HfZrSn2Te8, sheet by r²SCAN+rVV10 -> E_vac − E_F 5.21 eV